DFT results

Formula, Symmetry, System, Functional, Remark, Magnetic moment [μB per atom], measured
Ti2CuIn, No. 123, -, HSE12s, -, 0.67, -
FeB, No. 62, keeping the VB lattice, DFT-HSE06, -, 1.45, "unstrained FeB (FeB type, Pnma): saturation moment per atom = 0.56 μB (bulk magnetic measurements)"
CuAlF5, Immm, -, DFT (LDA), -, 0.01, -
NiCu, Amm2, on the lattice of RhCu, DFT-PBEsol, -, 0.16, -
TiCrSe2, No. 162, -, PBEsol+SOC, doubtful, 0.56, -
Pb2Fe2OS2F2, No. 139, "(001) biaxial strain, ε = -2%", DFT-PBEsol, -, 0.76, -
Mn2Bi, No. 129, -, DFT-r2SCAN, not the ground state, 2.62, -
Gd2In2Se5S, No. 8, -, rVV10, -, 1.40, -